DFT results

Li₃TlTe₂Se [P4/mmm, no. 123] by PBE (remark: doubtful: the cell and its end members may not have kept one structure) → energy of mixing from Li3TlTe3 and Li3TlSe3 in the Pm-3m structure 17.55 meV/atom